Computed values

Compound	Method	Remark	Result	observed
I-42d MgSiAs2(110) on I-42d ZnSnP2(110)	DFT-HSE06	this method missed its lab check	hole barrier from MgSiAs₂ into ZnSnP₂ -0.23 eV; electron barrier from ZnSnP₂ into MgSiAs₂ -0.20 eV	-
CoCr₂O₄(100) covered by InN(112̄0)	r2SCAN+rVV10 with HSE06 band edges	-	hole barrier from InN into CoCr₂O₄ 0.13 eV; electron barrier from CoCr₂O₄ into InN -3.04 eV	-
Cmc21 Cs2S3(010) on P2/c ScNbO4(110)	r2SCAN+rVV10 with HSE06 band edges	-	hole barrier from Cs₂S₃ into ScNbO₄ 3.22 eV; electron barrier from ScNbO₄ into Cs₂S₃ 0.50 eV	-
Cu₂O(110) covered by SiC(110) (F4̄3m)	r2SCAN+rVV10 with HSE06 band edges	-	hole barrier from SiC into Cu₂O -0.25 eV; electron barrier from Cu₂O into SiC 0.02 eV	-
cubic C(110) covered by trigonal Si₃N₄(101̄0)	r2SCAN+rVV10 with HSE06 band edges	-	hole barrier from Si₃N₄ into C -0.49 eV; electron barrier from C into Si₃N₄ 0.35 eV	the interface of C with Si3N4: valence band offset 2.7 eV (C's edge is the higher, film, C is epitaxial graphene on 6H-SiC, XPS)
ZnTe(110) covered by InP(110)	r2SCAN+rVV10 with HSE06 band edges	-	hole barrier from InP into ZnTe -0.38 eV	-
rhombohedral Al₂O₃(0001) covered by InP(111)B	r2SCAN+rVV10 with HSE06 band edges	-	hole barrier from InP into Al₂O₃ 2.38 eV; electron barrier from Al₂O₃ into InP -4.44 eV	-
ZnGeAs₂(110) covered by ZnSiAs₂(110)	r2SCAN+rVV10 with dielectric-dependent hybrid r2SCAN band edges	not checked against measurements	hole barrier from ZnSiAs₂ into ZnGeAs₂ -0.27 eV; electron barrier from ZnGeAs₂ into ZnSiAs₂ 0.53 eV	-
InGaAs₂(112) [zincblende (110)] covered by AlGaAs₂(112) [zincblende (110)], fit 2	r2SCAN+rVV10 with dielectric-dependent hybrid r2SCAN band edges	not checked against measurements	hole barrier from AlGaAs₂ into InGaAs₂ -0.45 eV; electron barrier from InGaAs₂ into AlGaAs₂ 0.82 eV	-
BaMg₂P₂(0001) covered by trigonal Si₃N₄(101̄0)	r2SCAN+rVV10 with HSE06 band edges	-	hole barrier from Si₃N₄ into BaMg₂P₂ -1.20 eV; electron barrier from BaMg₂P₂ into Si₃N₄ 3.19 eV	-
P42/mnm TiO2(100) on I-42d AgGaTe2(110)	r2SCAN+rVV10 with HSE06 band edges	-	hole barrier from TiO₂ into AgGaTe₂ -2.89 eV; electron barrier from AgGaTe₂ into TiO₂ -0.58 eV	-
CeO₂(111) covered by Rb₂S₃(110)	r2SCAN+rVV10 with HSE06 band edges	-	hole barrier from Rb₂S₃ into CeO₂ 2.16 eV; electron barrier from CeO₂ into Rb₂S₃ 1.08 eV	-
ThSe₂(100) covered by SrS(100)	r2SCAN+rVV10 with HSE06 band edges	-	hole barrier from SrS into ThSe₂ 0.73 eV; electron barrier from ThSe₂ into SrS 3.10 eV	-
Pr₂O₂Se(011̄1) covered by BAs(110)	r2SCAN+rVV10 with HSE06 band edges	4f levels left out	hole barrier from BAs into Pr₂O₂Se 0.56 eV; electron barrier from Pr₂O₂Se into BAs -0.68 eV	-
SnO(001) covered by HfS₂(0001)	r2SCAN+rVV10 with HSE06 band edges	-	hole barrier from HfS₂ into SnO -1.65 eV; electron barrier from SnO into HfS₂ -0.04 eV	-
orthorhombic perovskite BaTiO₃(010) covered by BaTi₂O₅(101̄)	r2SCAN+rVV10 with HSE06 band edges	-	hole barrier from BaTi₂O₅ into BaTiO₃ 0.21 eV; electron barrier from BaTiO₃ into BaTi₂O₅ 0.27 eV	-